DFT results

DFT (PBEsol) predicts that GeSi3O8 (C2) (+1% biaxial strain in the (001) plane, other dimensions held) has a calculated bandgap of 4.6 eV.
DFT-LDA gives tetragonal Hf2PbCaO6 (P4/mmm) (lattice fixed to that of CaPbTi2O6) a calculated bandgap of 3.1 eV.
DFT (PBE) predicts that tetragonal FeS (P4/nmm) (remark: not the ground state) has a c-axis Drude plasma frequency of 1.121 eV, a directionally averaged resistivity–mean free path product of 10.13 10⁻¹⁶ Ω m², a ρλ figure of merit for basal-plane transport of 6.947 10⁻¹⁶ Ω m² and a c-axis resistivity–mean free path product of 122.0 10⁻¹⁶ Ω m².
DFT (PBE) predicts that orthorhombic TaBiSn2O6 (Pmm2) has an electron effective mass m* of 0.64 m_0.